{"formula": "Sc2NAs", "sg": "R-3m, rhombohedral", "xc": "OFR2", "density of states within about 0.2 eV of the Fermi level [states/eV per atom]": 0.265, "mean Fermi velocity [10⁵ m/s]": 5.436}
{"formula": "MgGa6Al", "sg": "P4/mmm, tetragonal", "case": "at 7.5 GPa", "xc": "AM05", "density of states within about 0.2 eV of the Fermi level [states/eV per atom]": 0.349}